* Pb2Sn4CdHgTe8 (Fmmm, No. 69): DFT (r2SCAN) mean separation ⟨d⟩ between cadmium and its 6 closest neighbors 3.073 Å